tetragonal ordered Hf0.25Zr0.75S2 (P-42m), P = 3 GPa / HSE06@PBE / calculated band gap 2.1 eV
orthorhombic Pb2ZrHfO6 (Pmm2) / SevenNet-0 (machine-learned potential) / formation enthalpy -2.5 eV per atom
orthorhombic SrCa2Cu3O6 (Cmmm) / DFT-PBE / calculated band gap 0.0 eV
monoclinic Ta4WTiC6 (C2/m), ε_biax = +2.4% in the (100) plane / revTPSS / N(E) within ~0.4 eV of E_F 0.339 states/eV per atom
hexagonal ordered Sn0.5Si0.5C (P63mc) / PET-OMAD-S+D3(BJ) (machine-learned potential) (remark: without LO-TO splitting) / highest phonon wavenumber at q = 0 (without LO–TO splitting) 879 cm⁻¹
monoclinic MgSn2ZnO4 (Pm) / DFT-PBEsol / electron effective mass 0.43 m0
tetragonal Ta3TiVC5 (I4mm), uniaxially strained by +2.25% along [001] / AM05 / calculated band gap 0.0 eV
Sn15C (Amm2) / SCAN / N(E) within ~0.4 eV of E_F 0.187 states/eV per atom